Computed values

With HSE06, we obtain for a boron–sulfur defect pair (B$_{Si}$–S$_{C}$) in 4H-carborundum [#186] (remark: shallow levels aren't counted) a highest stable charge of 1 e and a lowest stable charge of 0 e.
With HSE06, we obtain for a niobium–nitrogen defect pair (Nb$_{Hf}$–N$_{i}$) in monoclinic hafnium(IV) oxide [#14] (remark: Nb_Hf–N_i can rearrange into a lower defect; shallow levels aren't counted) a highest stable charge of 4 e and a lowest stable charge of -4 e.
Calculations on a carbon–tin defect pair (C$_{Ga}$–Sn$_{Ga}$) in wurtzite gallium mononitride with HSE06 (remark: shallow levels aren't counted) yield a highest stable charge of 2 e and a lowest stable charge of 0 e.